Computed values

When Ag on the In site (Ag_In) in Rh2InSi [P4/mmm] (1 in 8) is calculated with DFT-PBEsol, the substitution energy is -0.2 eV.
We ran optPBE-vdW on P substituting for N (next to 4 Ti and 2 W) in Ti2W2N3 [I4/mmm] (1 in 15) (remark: doubtful: it includes the strain energy of another functional's geometry) and found that its substitution energy is 4.1 eV.